compound; system; functional; remark; result
Cl migration along the hcp Ru (10-12)[1-210] symmetric tilt GB; -; r²SCAN; this method missed its lab check; "relative stability of substitutional Cl (energy above the lowest-energy Cl state there) 0.00 eV; relative energy of the substitutional Cl–vacancy pair on Ru sites, referenced to the most stable Cl state there 0.56 eV; E(Cl interstitial or interstitialcy) − E(most stable Cl state there) 1.01 eV"
intragranular diffusion of Cl in bulk W; -; RPBE; the same calculation in r2SCAN missed its lab check; "relative stability of substitutional Cl (energy above the lowest-energy Cl state there) 0.00 eV; relative energy of the substitutional Cl–vacancy pair on W sites, referenced to the most stable Cl state there 1.65 eV; E(Cl interstitial or interstitialcy) − E(most stable Cl state there) 3.78 eV"
Cl diffusion along the coincidence interface of Cu(111) with two sheets of graphene; commensurate 12:13 surface cells, θ = 16.1°, ε(graphene) = -1.5%, -1.5%; RPBE+D4; "the same calculation in r2SCAN missed its lab check; an idealized interface"; "relative stability of substitutional Cl (energy above the lowest-energy Cl state there) 0.00 eV; relative energy of the substitutional Cl–vacancy pair on Cu sites, referenced to the most stable Cl state there 0.54 eV; E(Cl interstitial or interstitialcy) − E(most stable Cl state there) 0.54 eV"